Q: What does HSE06 hybrid DFT give for the (010) face of Cd5 S1 Te4 (space group Cm, #8) (9.0 Å thick film)?
A: The surface formation energy is 0.23 J/m^2.